## aluminium arsenide, Ti dopant on an Al site, charge +1, no free-carrier scattering, 1e20 defects/cm³
r²SCAN + T-matrix and Boltzmann transport results
remark: this method missed its lab check on dopants that give free carriers; the defect's scattering is probably a little low
LTC at 300 K with a 20 nm boundary MFP: 7.44 W m-1 K-1
LTC at 300 K with a 100 nm boundary MFP: 16.3 W m-1 K-1
LTC at 300 K with a 1000 nm boundary MFP: 30.4 W m-1 K-1

## the aqueous cleavage of the Si-H bond of SiH(SiH3)2-H (a cluster model of silicon) by HO2⁻ (keeping its O-O bond), 3 further explicit waters, etchant at 1 mol/L, associative path
PBE0-D3(BJ)/SMD//B3LYP-D4 results
remark: this method missed its lab check
Δ‡G at 25 °C (greatest increase from the reactants or any preceding local minimum): 65.6 kJ mol⁻¹
common logarithm of the transition-state theory (TST) rate per bond per second in 1 molar etchant at 25 °C: 1.3

## a Se vacancy with added 2 F near the interface of amorphous HfO2 on monolayer WSe2, 1.6 Å into the monolayer WSe2 from interface 1
HSE06+D3(BJ) results
remark: one site in one model; shallow levels aren't counted
stable charge q (EF at the ML WSe₂ VBM): 0.00 e
stable charge state with the Fermi level at the conduction band minimum of monolayer WSe₂: -2 e

## Al/Cu(100), single adatom at a close-packed step
r²SCAN+rVV10 results
E_step − E_terrace (adatom at the lower step edge): -0.506 eV

## the gas-phase dissociation SiOF(OH) → SiF(OH) + O
r²SCAN-D4//ωB97X-D3(BJ) results
remark: not checked against measurements
bond strength (BDE, 0 K): 5.65 eV

## cubic wolfram (Im3̄m, cubic), N interstitial
RPBE results
remark: not checked against measurements
defect formation energy relative to the lowest-energy N site: 0.00 eV

## elemental silicon, F interstitial complexed with a monovacancy, charge -1, spin 1, about C3v symmetry
DD-PBE0 on HSE06 geometries results
remark: such values missed their lab check; not corrected for spin contamination
axial ZFS DSS from the spin-spin interaction alone: 655 MHz
magnitude of the zero-field splitting parameter E (spin-spin contribution only): 0.00 MHz

## rearranged form of bare β-Ga2O3(010), after replacing 10.2 O per nm² by S, 1.37 nm² cell
r²SCAN+rVV10 results
remark: a rebuilt layer, which a real surface needn't reach
mean Bader charge before modification of surface Ga bonded to 1 S of the added atoms: 1.97 e
q_Ga from Bader analysis, averaged over surface Ga with 1 bonded added S, after modification: 1.84 e
average backbond length to O before the modification for surface Ga bound to 1 of the added S (intact backbonds only): 1.936 angstrom
mean d(Ga–O) of intact back bonds, post-modification, surface Ga with 1 added S: 1.927 angstrom

## Ir(111) (clean surface), C atom (in C2H6B; bonded to 3 H and B) of reacted BMe3 (split into C2H6B (on Ir) and CH3 (on Ir)), coverage 0.98 per nm²
r²SCAN ΔSCF on r²SCAN+rVV10 geometries results
remark: its lab check passed, but had no case like this; other products may be lower
carbon 1s electron binding energy below the Fermi level after calibration against a single experimental peak: 282.92 eV

## adsorbed NH₂ on the (110) surface of molybdenum, 1.12 nm² cell
RPBE//rev-vdW-DF2 results
average formation energy per adsorbate at a coverage of 0.9 nm⁻², relative to gas-phase NH₃ and H₂: -0.73 eV
average formation energy per adsorbate at a coverage of 3.6 nm⁻², relative to gas-phase NH₃ and H₂: -0.71 eV
average formation energy per adsorbate at a coverage of 5.3 nm⁻², relative to gas-phase NH₃ and H₂: -0.70 eV
average formation energy per adsorbate at a coverage of 7.1 nm⁻², relative to gas-phase NH₃ and H₂: -0.68 eV
average formation energy per adsorbate at a coverage of 8.0 nm⁻², relative to gas-phase NH₃ and H₂: -0.58 eV
average formation energy per adsorbate at a coverage of 8.9 nm⁻², relative to gas-phase NH₃ and H₂: -0.49 eV

## β-Si₃N₄(0001) with 6.0 surface NH₂ and 6.0 surface NH species per square nanometre, reaction N-GaEt2* + NH3 → N-GaEt(NH2)* + C2H6 (co-reactant's ligand exchange; following N-H* + GaEt3 → N-GaEt2* + C2H6; the grafted Ga is bonded to one N and one NH2 of the surface), 1.50 nm² cell
r²SCAN+rVV10 results
remark: not checked against measurements
pre-reaction adsorption energy, negative when bound: -0.44 eV
net reaction energy including product desorption, from separated reactants to separated products: -0.70 eV
E_rxn at the most stable site found (separated products vs. separated reactants): -0.82 eV
E_rxn with the gaseous product still adsorbed, relative to the separated reactants: -0.92 eV
desorption energy of the gaseous product: 0.22 eV

## a free-standing (011) film of 8 cation layers cut from polar orthorhombic (Pca21) Hf0.5Zr0.5O2, polar axis c, Hf and Zr in alternate planes, with 3 NH3 taken up on each face per 37 Å² cell
r²SCAN+rVV10 results
remark: not checked against measurements
average Bader charge on O atoms bonded to 3 cations at the positively polarized surface: -1.31 e
average bond length of OH coordinated to 1 cation on the positively polarized surface: 2.04 angstrom
mean Bader charge of OH ligands bound to 1 cation on the face at the positive end of the polarization: -0.71 e

## a shorted capacitor of wurtzite AlN (0001) between N-ended NbN(111) electrodes, 8 cation planes thick, rock-salt NbN strained to fit the film, abrupt single-domain model
r²SCAN+rVV10 results
remark: not checked against measurements
average out-of-plane polar displacement of cations relative to anions in the bulk: 0.59 angstrom

## hexagonal pentatitanium trisilicide (P6₃/mcm, hexagonal), Co interstitial
r²SCAN results
remark: not checked against measurements
heat of solution of Co from bulk cobalt: 0.70 eV

## excess Ru atom in non-crystalline Ga₂O₃, charge +3, mean over cells
HSE06 on r²SCAN geometries results
remark: not checked against measurements; a learned potential made the glass; a saddle is unconfirmed; a lower path may be missing
ΔE‡ for 10 Å migration from the lowest-energy site: 4.62 eV

## amorphous multicomponent oxide with In, Ga and Zn cations in a mole ratio of 4:2:3, O atom (bonded to 3 In and 1 Zn at 1.96 to 2.22 Å), defect-free, quenched sample 6
LAK on r²SCAN geometries results
remark: such values missed their lab check; a learned potential made the glass
electric quadrupole coupling constant C_Q of the O-17 nucleus: 2.03 MHz

## LaBr(NH₂)⁻ formation by electron attachment to gas-phase LaBr₂(NH₂) with loss of a neutral bromine atom
PBE0-D3(BJ)//ωB97X-D3(BJ) results
remark: not checked against measurements
thermodynamic threshold energy at 0 K: 3.84 eV

## isolated neutral Ar–Cu atom pair, lowest electronic state found, head-on collision, by centre-of-mass energy
scalar-relativistic MP2 results
remark: not checked against measurements
minimum internuclear distance at a collision energy of 1 eV: 1.950 angstrom
minimum internuclear distance at a collision energy of 3 eV: 1.687 angstrom
minimum internuclear distance at a collision energy of 10 eV: 1.432 angstrom
minimum internuclear distance at a collision energy of 30 eV: 1.193 angstrom
minimum internuclear distance at a collision energy of 100 eV: 0.919 angstrom
minimum internuclear distance at a collision energy of 300 eV: 0.700 angstrom

## excess Na atom in non-crystalline Al₂SiO₅, charge +1, Fermi level at mid-gap, mean over cells' lowest sites
r²SCAN+rVV10 on r²SCAN geometries results
remark: not checked against measurements; a learned potential made the glass
heat of solution relative to bulk Na: -2.52 eV
E_sol (ref. free Na atom): -3.65 eV

## CoCl2(10-14), reaction Co* + Cl* + CH3OH(g) → Co(OCH3)* + HCl(g) at a top Co atom (originally bonded to 5 Cl), 1.49 nm² cell
RPBE//r²SCAN+rVV10 results
remark: not checked against measurements
reaction energy for uptake of the ligand: 0.66 eV

## amorphous multicomponent oxide with In, Ga and Zn cations in a mole ratio of 5:1:6, In atom (bonded to 5 O; 2.74 Å from the defect) at an O vacancy holding one H (charge +1; as H on metal; the missing O was bonded to 1 In, 1 Ga and 1 Zn; nearest metals Zn at 1.8 Å, Ga at 2.0 Å, In at 2.7 Å, Zn at 3.3 Å and Zn at 3.4 Å)
r²SCAN results
remark: such values missed their lab check, which had only other elements; a learned potential made the glass
¹¹⁵In C_Q: 244 MHz
η (EFG): 0.56

## NMe3 adsorbed on amorphous HfO2 with 6.7 OH per nm², coverage 0.84 per nm², intact
r²SCAN+rVV10 results
remark: one small patch, and a learned potential made the glass
E_def(surface): 0.27 eV
deformation energy of the adsorbate: 0.05 eV
interaction energy of adsorbate and substrate frozen in their adsorbed geometries: -1.54 eV
nonlocal vdW term of the adsorption energy: -0.47 eV

## InGaZnO₄ (amorphous, low density, 4.75 g/cm³), In atom (bonded to 4 O; 2.56 Å from the defect) at interstitial H (charge -1; as a hydroxyl; nearest metals Zn at 2.3 Å, In at 2.6 Å, In at 2.7 Å, In at 2.8 Å and Ga at 2.9 Å)
LAK on r²SCAN geometries results
remark: such values missed their lab check, which had only other elements; a learned potential made the glass; metals trap two of the electrons, and in HSE06 such forms are almost never as stable as charge +1; includes a lasting rearrangement of the glass; the sign means little, as η is near 1
¹¹⁵In C_Q: -302 MHz

## the aqueous cleavage of the Sn-O bond of Sn(OH)3-OSn(OH)3 (a cluster model of SnO2) by OH⁻, 2 further explicit waters, etchant at 1 mol/L, hydrolysis
ωB97M-V/C-PCM//B3LYP-D4 results
remark: this method missed its lab check; includes the metal's uptake of water; the metal may hold too few waters; forms with a further bridge, which can be much lower, were left out
complexation free energy at 25 °C (reactant complex minus separated reactants): -165.1 kJ mol⁻¹
Gibbs free energy of activation for Sn–O bond cleavage at 25 °C relative to the separated reactants: -115.4 kJ mol⁻¹
G_rel of the product complex (25 °C, reference: infinitely separated reactants): -122.0 kJ mol⁻¹

## H interstitial in amorphous In-Ga-Zn-O (In:Ga:Zn = 3:1:1), 168-atom sample no. 1
r²SCAN + transition-state theory results
remark: a learned potential made the glass; the activation energy is too high, to judge by measurements
diffusion activation energy of the defect (charge state +1, 100–400 °C): 1.25 eV
log₁₀(D₀ / cm² s⁻¹) for charge state +1, 100–400 °C: -1.3

## amorphous Ga-Zn oxide (Ga:Zn = 2:1), O atom (bonded to 2 Ga and 1 Zn; 2.44 Å from the defect) at interstitial H (charge -1; as H on metal; nearest metals Ga at 1.6 Å, Ga at 1.9 Å, Ga at 2.6 Å, Zn at 2.7 Å and Zn at 3.2 Å)
HSE06 on r²SCAN geometries results
remark: such values missed their lab check; a learned potential made the glass; usually not the lowest form at this charge
electric quadrupole coupling constant C_Q of the O-17 nucleus: 4.99 MHz

## h-boron nitride, Ru interstitial
r²SCAN+rVV10 results
remark: the spin is unsure; a lower state may be missing
number of unpaired electrons per defect of charge +2: 0.0
number of unpaired electrons per defect of charge +1: 1
number of unpaired electrons per defect of charge 0: 2
number of unpaired electrons per defect of charge -1: 1
number of unpaired electrons per defect of charge -2: 0.0
on-site magnetic moment of Ru in the +1 charge state, integrated over the PAW sphere: 0.83 μB

## aqueous-phase oxidation of Si(OH)₃-SiH₃ (a model cluster for silicon) by HO₂⁻ at the Si-Si bond, 6 further explicit waters, etchant at 1 mol/L, multistep oxidation
PBE0-D3(BJ)/SMD//B3LYP-D4 results
remark: this method missed its lab check; the change with temperature is unreliable
common logarithm of the transition-state theory (TST) rate per bond per second in 1 molar etchant at 80 °C: 6.7

## L10 TiAl(111) roughened by a half-monolayer strip of its own atoms between two straight steps, steps about 14.8 Å apart, 83 Å² surface cell
LAK + Boltzmann transport results
remark: the same calculation in r2SCAN missed its lab check on pure metals; a lower electronic state was found but not used
surface diffuseness 1 − p (0 = fully specular): 0.881
dρ/d(1/t) per surface in the thick-film limit, averaged over transport directions: 16.06 μΩ cm nm
excess resistivity–thickness product per surface in the thick-film limit, with current along the [11̄0] step edges: 10.55 μΩ cm nm
single-surface contribution to Δρ·d in a thick film with [112̄] current transverse to the steps: 21.45 μΩ cm nm

## hydrogen-passivated (2×1) reconstruction of the silicon (001) surface, outside the reaction site, reaction SnH4(g) → SnH3* + H* (dissociative adsorption) at the two atoms of one dimer (bare Ge and bare Ge), 2.36 nm² cell
rev-vdW-DF2//r²SCAN+rVV10 results
remark: not checked against measurements
pre-reaction adsorption energy, negative when bound: -0.43 eV
reaction energy with the separated reactants as the zero of energy, to the product: -1.87 eV

## amorphous SiO2 with 4.1 OH per nm², reaction O-[C4H12NSi]* + AlMe2(OiPr) → O-AlMe(OiPr)* + [C4H12NSi]Me (AlMe2(OiPr) = isopropoxodimethylaluminium) at a full inhibitor layer of bis(dimethylamino)dimethylsilane (bound by SiMe2(NMe2)2 + H* → SiC4H12N* + C2H7N; 2.1 per nm²), 1.45 nm² cell, gas at 10 Pa
transition-state theory on rev-vdW-DF2//r²SCAN+rVV10 results
remark: not checked against measurements; one patch of a glass that a learned potential made; the slab has a lower form; with estimated vibrations
log₁₀ of the net reaction rate per surface site (s⁻¹) at 150 °C, side reactions ignored: -14.0
log₁₀ of the net reaction rate per surface site (s⁻¹) at 250 °C, side reactions ignored: -12.0
log₁₀ of the net reaction rate per surface site (s⁻¹) at 350 °C, side reactions ignored: -10.6

## CHC* → C2* + H* on Rh(211)
rev-vdW-DF2 results
C–H distance in the transition state, breaking bond: 1.56 angstrom
magnitude of the TS imaginary frequency with the slab atoms held fixed: 812 cm-1
q_Bader(ads) at the TS: -0.57 e
ZPVE correction to the forward barrier height: -0.14 eV